Calculated properties

1. Fe2 Ga1 Ni1 (space group #123), neutral Ga monovacancy, pure-element reservoirs, 32-atom supercell: r2SCAN (remark: doubtful: it includes the strain energy of another functional's geometry) ΔEf 2.28 eV
2. Ru5Rh (space group R32), neutral C interstitial, 24-atom cell, Ru-rich: r2SCAN ΔEf 1.98 eV
3. NbCo6Al5 (space group Cmmm), neutral Nb-on-Al antisite (site 3 of 3), 36-atom cell, from the pure elements: PBEsol ΔEf 0.94 eV
4. La1 Se5 Y4 (space group #166), neutral N at an interstitial site, pure-element reservoirs, 30-atom supercell: PET-OMat-S (machine-learned potential) ΔEf -1.18 eV
5. Pt9 Sc2 Y1 (space group #123), neutral Sc monovacancy, pure-element reservoirs, 24-atom supercell: r2SCAN ΔEf 5.58 eV
6. Br3 Fr1 Ni1 (space group #194), neutral Fr monovacancy, pure-element reservoirs, 30-atom supercell: r2SCAN+rVV10 (remark: doubtful: it includes the strain energy of another functional's geometry) ΔEf 5.14 eV
7. Au1 La2 Rh2 (space group #65), neutral antisite Au on the Rh sublattice, pure-element reservoirs, 25-atom supercell: HSE06 (remark: doubtful: it includes the strain energy of another functional's geometry) ΔEf 0.24 eV
8. Mn6 N1 (space group #12), neutral C at an interstitial site, in the manganese-rich limit, using a cell of 28 atoms: SCAN (remark: doubtful: it includes the strain energy of another functional's geometry) ΔEf 0.18 eV